Simulation summary

* GaTe, atomically thin sheet: HSE06 EA 3.18 eV
* AuHO2, sheet: HSEsol (remark: doubtful) ionization potential (IP) 7.62 eV
* PtNi<sub>7</sub> (C2/m): PET-OMat-S (machine-learned potential) mean atomic volume 11.5 Å³/atom
* In<sub>4</sub>Te<sub>2</sub>SeS (P3m1), under biaxial strain of -3% in the (0001) plane: HSE06@PBE calculated band gap E<sub>g</sub> 0.78 eV